Simulation summary

formula & space group & system & method & remark & result \\
\hline
Ca2Cu4SiGe & P-3m1 & (10-10) surface, 3.5 Å film & PBEsol & - & density of states within about 0.2 eV of the Fermi energy 0.470 states/eV per atom \\
RuSn$_2$ & I4/mcm, #140 & (100) face, 12.7 Å film & PBEsol & - & density of states within about 0.2 eV of the Fermi energy 0.749 states/eV per atom \\
TaWO$_4$ & Cm, #8 & - & v2-sregTM & - & density of states within about 0.2 eV of the Fermi energy 0.345 states/eV per atom \\
Pd$_5$Ni$_7$ & - & (100) film, about 12 Å thick ({10-12} on the underlying hexagonal axes), with Pt for the outermost Pd & r2SCAN & - & density of states within about 0.2 eV of the Fermi energy 0.867 states/eV per atom; near-E$_F$ spin polarization -69.14 %; highest spin moment of any atom 1.097 μ_B \\
AuAg$_4$In & Cmmm, #65 & (100) face, 4.1 Å film & HSE06 & doubtful & density of states within about 0.2 eV of the Fermi energy 0.365 states/eV per atom \\
PtAgCu2 & P4/mmm & (110) surface, 7.9 Å film & HISS & doubtful & density of states within about 0.2 eV of the Fermi energy 0.280 states/eV per atom \\
Ta & Im-3m & (311) surface, 5.4 Å film & vdW-DF2 & - & density of states within about 0.2 eV of the Fermi energy 1.483 states/eV per atom \\
Ag7Cu3 & P4mm & - & HSE06 & - & density of states within about 0.2 eV of the Fermi energy 0.241 states/eV per atom \\
AgCu9 & P4/mmm & (101) surface, 7.7 Å film & HSE06 & doubtful: the k-mesh, or the interpolation on it, may be too coarse & density of states within about 0.2 eV of the Fermi energy 0.235 states/eV per atom \\
Y$_2$Pd$_2$Au & P4/mbm, #127 & (100) face, 11.1 Å film & PBEsol & doubtful & density of states within about 0.2 eV of the Fermi energy 0.598 states/eV per atom \\
TiAu$_4$ & I4/m, #87 & (100) face, 12.9 Å film & HSE06 & - & density of states within about 0.2 eV of the Fermi energy 0.414 states/eV per atom \\
Ti$_2$WCu & P4/mmm, #123 & (110) face, 8.9 Å film & vdW-DF2 & - & density of states within about 0.2 eV of the Fermi energy 1.083 states/eV per atom \\
Ti$_5$Co$_6$Ni & Immm, #71 & (001) face, 5.9 Å film & r2SCAN & - & density of states within about 0.2 eV of the Fermi energy 1.022 states/eV per atom \\
fcc Ni & - & (111) face, 8.0 Å film & PBEsol & - & density of states within about 0.2 eV of the Fermi energy 1.780 states/eV per atom; near-E$_F$ spin polarization -80.83 %; highest spin moment of any atom 0.665 μ_B \\
Sc3Pd7 & C2/m & - & WC & - & density of states within about 0.2 eV of the Fermi energy 0.334 states/eV per atom \\
Zr2MoAu & P4/mmm & (110) surface, 7.2 Å film & HSE03+SOC & - & density of states within about 0.2 eV of the Fermi energy 0.770 states/eV per atom \\
Pt$_2$GaSi & P2$_1$/m, #11 & - & r2SCAN & - & density of states within about 0.2 eV of the Fermi energy 0.216 states/eV per atom \\
ZrVSb & I4/mmm, #139 & (001) face, 14.3 Å film & r2SCAN+D3(BJ)-ATM & - & density of states within about 0.2 eV of the Fermi energy 0.716 states/eV per atom \\
Sc$_4$PtCu$_2$Al & R$\bar{3}$m, #166 & (11$\bar{2}$0) face, 11.5 Å film & r2SCAN+SOC & - & density of states within about 0.2 eV of the Fermi energy 0.731 states/eV per atom \\
ScAuSn & P6$_3$mc, #186 & (10$\bar{1}$0) face, 11.8 Å film & PBEsol & - & density of states within about 0.2 eV of the Fermi energy 0.525 states/eV per atom \\
Sr$_3$ZnIn & Cmcm, #63 & (001) face, 11.3 Å film & r2SCAN+D3(BJ)-ATM+SOC & - & density of states within about 0.2 eV of the Fermi energy 0.569 states/eV per atom \\
CaScTiPt$_2$ & I$\bar{4}$m2, #119 & (100) face, 13.1 Å film & r2SCAN+SOC & - & density of states within about 0.2 eV of the Fermi energy 0.904 states/eV per atom \\
MoRuAl$_4$ & Cmmm, #65 & (010) face, 12.7 Å film & PBEsol & - & density of states within about 0.2 eV of the Fermi energy 0.619 states/eV per atom \\
TaNb2CrN2 & P4/nmm & (100) surface, 9.2 Å film & HSE06 & - & density of states within about 0.2 eV of the Fermi energy 0.438 states/eV per atom \\
Hf$_2$NbSnS$_8$ & P2/m, #10 & sheet, 2 layers & r2SCAN+D3(BJ) & - & density of states within about 0.2 eV of the Fermi energy 0.264 states/eV per atom \\
Hf2B3 & Cmcm & (100) surface, 3.4 Å film & PBEsol & - & density of states within about 0.2 eV of the Fermi energy 0.540 states/eV per atom \\
MgIr2In & Fm-3m & (110) surface, 11.1 Å film & PBEsol & doubtful & density of states within about 0.2 eV of the Fermi energy 0.552 states/eV per atom \\
Hf$_2$Mn$_3$Ga & P6$_3$/mmc, #194 & (10$\bar{1}$0) face, 12.7 Å film & HSEsol & - & density of states within about 0.2 eV of the Fermi energy 0.446 states/eV per atom; near-E$_F$ spin polarization -15.62 %; highest spin moment of any atom 4.258 μ_B \\
SrLa$_2$Cu$_6$ & P6/mmm, #191 & - & BEEF-vdW & - & density of states within about 0.2 eV of the Fermi energy 0.664 states/eV per atom \\
Ru4Rh5 & I4/mmm & (100) surface, 8.0 Å film & HSE06 & - & density of states within about 0.2 eV of the Fermi energy 0.766 states/eV per atom \\
TaNbWSi6 & Fmm2 & - & BEEF-vdW & - & density of states within about 0.2 eV of the Fermi energy 0.261 states/eV per atom \\
NiAsS & Pca2$_1$, #29 & (010) face, 16.8 Å film & BEEF-vdW & - & density of states within about 0.2 eV of the Fermi energy 0.619 states/eV per atom \\